Calculated properties

PET-OMAD-S (machine-learned potential) predicts that rhombohedral Al7P4As3 [R3m] (R3m order with 29% unlike pairs) has a ΔE relative to the R3m ordered structure (43% unlike pairs) of 0.123 meV per atom.